Simulation summary

Sr2CuO2I2 [I4/mmm, tetragonal] by r2SCAN+rVV10 => density 5.44 g/cm³, energy above competing phases -28 meV/atom, cohesive energy 4.38 eV/atom
Cr2PtAu [Cmmm, orthorhombic] by PBE => density 13.65 g/cm³, energy above competing phases 51 meV/atom, cohesive energy 4.32 eV/atom, states at Fermi level 0.62 per eV per atom
Fr3SnBr5 [P4/mmm] by r2SCAN+rVV10 => volume 46 Å³ per atom
AgPdF3 [Imma, orthorhombic], element: Pd by r2SCAN+U+V (U and V by linear response) => largest moment of an atom by r2SCAN+U+V 1.45 μB
Bi2Mn2Se5 [P-3m1] by HSE06 => calculated band gap 0.8 eV
potassium metagallate (KGaO2) [P2_12_12_1, orthorhombic] by PBEsol, fully quasi-harmonic => mean linear thermal expansion at 300 K in the full quasi-harmonic approximation by PBEsol 18.9 10⁻⁶/K
sodium bisulfate (NaHSO4) [P1, triclinic] by DD-r2SCANH => excess of the least direct gap over the band gap by DD-r2SCANH 0.42 eV
Fe2SeS3 [P2_1, monoclinic] by DD-r2SCANH with spin-orbit coupling => excess of the least direct gap over the band gap by DD-r2SCANH 0.00 eV
Na2LiLuI6 [C2, monoclinic] by HSE06 => calculated least direct gap 4.78 eV
Rb3DyF6 [Fm-3m, cubic] by r2SCAN => formation energy -3.5 eV per atom
K2IrO4 [I4/mmm] by r2SCAN => volume 14 Å³ per atom
Ru2HfGe [Fm-3m, cubic] by PBE => formation energy -0.6 eV per atom